Calculations on H2 adsorbed on a full inhibitor layer of diethyl sulfide (bound by Et2S → C2H5S* + C2H5*; 2.7 per nm²) on bare (110) face of tungsten (1.48 nm² supercell) with optB88-vdW//r2SCAN+rVV10 (remark: r2SCAN+rVV10 missed its lab check on layers' densities and losses; the reference surface relaxed to a lower form) yield a molecular adsorption energy (negative if bound) of -0.07 eV.

Calculations on HfCl4 adsorbed on a full inhibitor layer of aniline (bound by aniline → aniline*; 3.3 per nm²) on amorphous HfO2 with 6.7 F per nm² (1.19 nm² cell) with r2SCAN+rVV10 (remark: not checked against measurements; one patch of a glass that a learned potential made; the slab has a lower form) yield a molecular adsorption energy (negative if bound) of -0.55 eV.